crystal; case; theory; remark; oxygen K-edge photoabsorption cross section at peak 1 of 3 [Mb]; O K-edge XAS peak cross-section (peak 2 of 3) [Mb]; O K-edge XANES peak cross-section (peak 3 of 3) [Mb]
amorphous form of InGaZnO4; "O atom (neighbours Ga at 1.85 Å (which has 4 O), Zn at 1.89 Å (3 O), Zn at 1.98 Å (4 O); 3.93 Å from the defect) at an O vacancy (charge +2; the missing O was bonded to 2 Ga and 1 Zn; nearest metals Zn at 1.8 Å, Ga at 2.2 Å, Ga at 2.3 Å, Zn at 2.9 Å and Zn at 3.4 Å), broadened by 1 eV, energy scale aligned to the experimental peak of ZnO"; r2SCAN with a full core hole; "not checked against measurements; a learned potential made the glass"; 0.74; 1.14; 0.46